Computed values

When the reaction Ru(C6H6)(chd) → C12H13Ru* + H* (by C-H scission; Ru(C6H6)(chd) = (benzene)(1,3-cyclohexadiene)ruthenium) at a full inhibitor layer of aniline (bound by aniline → C6H6N* + ½ H2; 5.4 per nm²), less one molecule per cell, on bare Cu(111) surface (slab cell with a surface area of 1.48 nm²) is calculated with r2SCAN+rVV10 (remark: not checked against measurements; a higher saddle may lie on the way; an unconfirmed saddle), the ΔE‡ relative to the separated reactants is 3.17 eV, the Ea from the adsorbed state is 3.86 eV and the transition-state destabilization by the inhibitor (positive if raised), inhibited minus uninhibited surface at their respective best sites is 3.19 eV. We ran r2SCAN+rVV10 on the reaction Mo(CO)6 → Mo(CO)5* + CO* at a full inhibitor layer of methanethiol (bound by MeSH → CH3S* + ½ H2; 6.2 per nm²), less one molecule per cell, on clean TiN (100) facet (slab cell with a surface area of 1.78 nm²) and found that its Bader charge of the reacting Ti atom at the transition state is 1.89 e, its Bader charge of the reacting Mo atom at the transition state is 1.41 e and its Bader charge of the reacting C atom at the transition state is 0.82 e. When MoCl5 adsorbed on a full inhibitor layer of aniline (bound by aniline → C6H6N* + ½ H2; 3.5 per nm²), less one molecule per cell, on W(110), with half a layer of O in threefold hollows (2×1) (1.70 nm² cell) is calculated with transition-state theory on rev-vdW-DF2//r2SCAN+rVV10 (remark: not checked against measurements; with estimated vibrations), the Arrhenius Ea for molecular desorption at 400 °C is 1.77 eV, the lg(k_des/s⁻¹), molecular desorption, T = 250 °C is 0.5, the lg(k_des/s⁻¹), molecular desorption, T = 400 °C is 4.3 and the lg(k_des/s⁻¹), molecular desorption, T = 550 °C is 6.7. We ran transition-state theory on rev-vdW-DF2//r2SCAN+rVV10 on the reaction TiBr4 → TiBr4* (between the inhibitors) at a full inhibitor layer of butanethiol (bound by BuSH → C4H9S* + ½ H2; 5.7 per nm²), less one molecule per cell, on bare Ru(0001) surface (A = 1.57 nm², P = 10 Pa) (remark: not checked against measurements; from a constrained structure, not a true saddle; the adsorbed precursor is ionized, so this holds only at about one per cell; the inhibitors move aside, over an unknown barrier; the product can fall back, so it assumes a further step that takes 1 s; the top may be a constrained point on the way into the layer; with estimated vibrations) and found that its log10(net TOF / s⁻¹) at 250 °C, without competing reactions is -7.1, its log10(net TOF / s⁻¹) at 400 °C, without competing reactions is -5.7 and its log10(net TOF / s⁻¹) at 550 °C, without competing reactions is -5.6. When tricarbonyl(2,3-dimethylbutadiene)ruthenium adsorbed on amorphous Al2O3 with 7.2 F per nm² (1.11 nm² cell) is calculated with transition-state theory on optB88-vdW//r2SCAN+rVV10 (remark: not checked against measurements; one patch of a glass that a learned potential made; the slab has a lower form), the Arrhenius Ea for molecular desorption at 250 °C is 1.23 eV, the lg(k_des/s⁻¹), molecular desorption, T = 150 °C is 3.9, the lg(k_des/s⁻¹), molecular desorption, T = 250 °C is 6.7, the lg(k_des/s⁻¹), molecular desorption, T = 350 °C is 8.6 and the lg(k_des/s⁻¹), molecular desorption, T = 450 °C is 9.9. We ran transition-state theory on optB88-vdW//r2SCAN+rVV10 on the reaction O-[C10H23Si]* + Hf(NMe2)4 → O-Hf(NMe2)3* + [C10H23Si]NMe2 (Hf(NMe2)4 = tetrakis(dimethylamido)hafnium) at a full inhibitor layer of (dimethylamino)dimethyl(octyl)silane (bound by SiMe2(nOct)(NMe2) + H* → SiC10H23* + C2H7N; 2.8 per nm²), less one molecule per cell, on amorphous SiO2 with 4.1 OH per nm² (1.45 nm² cell, gas at 10 Pa) (remark: not checked against measurements; a higher saddle may lie on the way; an unconfirmed saddle; one patch of a glass that a learned potential made; other bonds change too; the reference layer relaxed to a lower form; the separated products may be too high; the slab has a lower form; with estimated vibrations) and found that its log10(net TOF / s⁻¹) at 150 °C, without competing reactions is -24.2, its log10(net TOF / s⁻¹) at 250 °C, without competing reactions is -20.8 and its log10(net TOF / s⁻¹) at 350 °C, without competing reactions is -18.4. We ran transition-state theory on r2SCAN+rVV10 on the reaction O-H* + Si3H8 → O-SiH2(SiH3)* + SiH4 on amorphous HfO2 with 6.7 OH/nm² (A = 1.19 nm², P = 10 Pa) (remark: this method missed its lab check on sticking probabilities; one patch of a glass that a learned potential made; with estimated vibrations) and found that its log₁₀ of the Arrhenius prefactor for the surface reaction starting from the adsorbed state, in s⁻¹, at 250 °C is 10.7 and its log10(k/s⁻¹) from the adsorbed state at 250 °C is 1.0. We ran optB88-vdW//r2SCAN+rVV10 on the reaction Hf(NEtMe)4 → Hf(NEtMe)3* + NEtMe* (Hf(NEtMe)4 = tetrakis(ethylmethylamido)hafnium) on Mo(110) with a (2×1) overlayer of 0.5 ML O in threefold hollow sites (slab cell with a surface area of 1.12 nm²) (remark: not checked against measurements) and found that its reaction energy to the adsorbed products, relative to the separated reactants is -2.59 eV. When the reaction C4H10O3P* → C4H10O2P* + O* at a full inhibitor layer of butylphosphonic acid (bound by BuPO3H2 → PC4H10O3* + ½ H2; 5.4 per nm²) on bare Co(0001) (1.47 nm² cell) is calculated with optB88-vdW//r2SCAN+rVV10 (remark: r2SCAN+rVV10 missed its lab check on layers' densities and losses), the ΔE‡ is 1.56 eV. We ran transition-state theory on optB88-vdW//r2SCAN+rVV10 on the reaction [C8H17O3P]H* + HfCp(NMe2)3 → [C8H17O3P]Hf(C5H5)(NMe2)2* + HNMe2 (HfCp(NMe2)3 = (cyclopentadienyl)tris(dimethylamido)hafnium) at a full inhibitor layer of octylphosphonic acid (bound by OctPO3H2 + NH2* → PC8H18O3* + NH3; 4.3 per nm²) on amorphous Si3N4, surface groups: 4.3 NH2/nm² + 4.3 NH/nm² (A = 1.16 nm², P = 10 Pa) (remark: not checked against measurements; from a constrained structure, not a true saddle; its edge-sharing tetrahedra may be unusually reactive; one patch of a glass that a learned potential made; the final products' energy is unknown; the slab has a lower form; with estimated vibrations) and found that its log10(net TOF / s⁻¹) at 150 °C, without competing reactions is -64.0, its log10(net TOF / s⁻¹) at 250 °C, without competing reactions is -52.6 and its log10(net TOF / s⁻¹) at 350 °C, without competing reactions is -44.8.